| crystal | space group | case | theory | remark | result |
|---|---|---|---|---|---|
| interstitial N at the Σ5 (210)[001] symmetric tilt grain boundary in CsCl-type RuAl | - | 2.51 solute atoms per nm² | DFT (r2SCAN) | - | minimum N-Al distance 1.90 Å; minimum N-Ru distance 2.15 Å; GB expansion along the plane normal, referenced to the clean GB 0.16 Å |
| cubic platinum dialuminide | Fm$\bar{3}$m | N bound to the Pt vacancy, N in 4-fold Al coordination | DFT (r2SCAN) | - | minimum N-Al distance 1.99 Å; off-center displacement of N from the vacancy at the nearest ideal Pt site 0.95 Å |
| cubic aluminum | Fm$\bar{3}$m | interstitial N paired with Ru substituting for Al, supercell: 108 sites, separation: 2.13 Å, shared host neighbors: none, Al neighbors of N: 3 | DFT (r2SCAN) | - | minimum N-Al distance 1.82 Å |
| tetragonal titanium aluminide | P4/mmm | diffusion of interstitial nitrogen, at the highest-energy saddle point for 3D diffusion, N coordinated by 2 Al and 2 Ti | DFT (r2SCAN) | run without spin, though r2SCAN would give the crystal moments | minimum N-Al distance 1.82 Å; minimum N-Ti distance 1.88 Å; distance from N to the nearest ideal Al lattice site 1.56 Å; site-to-site distance d for the N jump 2.47 Å |
| interstitial N at the Σ11 (113)[1-10] symmetric tilt grain boundary in L12 Al3Sc | - | GB solute coverage = 1.81 atoms nm⁻² | DFT (r2SCAN) | - | minimum N-Al distance 1.92 Å; minimum N-Sc distance 2.17 Å; QTAIM (Bader) atomic charge of the N solute -2.48 e; GB expansion along the plane normal, referenced to the clean GB 0.02 Å |
| N interstitial at the Σ9 (221)[1$\bar{1}$0] symmetric tilt GB of NiAl (CsCl structure) | - | GB solute coverage = 1.35 atoms nm⁻² | DFT (r2SCAN) | a lower structure may exist | minimum N-Al distance 1.93 Å; minimum N-Ni distance 1.94 Å; QTAIM (Bader) atomic charge of the N solute -2.48 e; GB expansion along the plane normal, referenced to the clean GB 0.07 Å |